Computed values

DFT-LDA run on Y6SiC2I6 (space group C2/m) finished: alloy formation enthalpy from the R-3m parent compounds Y2CI2 and Y2SiI2 = 25.62 meV per atom
DFT-LDA run on Y6Si2CI6 (space group C2/m) finished: alloy formation enthalpy from the R-3m parent compounds Y2CI2 and Y2SiI2 = 25.77 meV per atom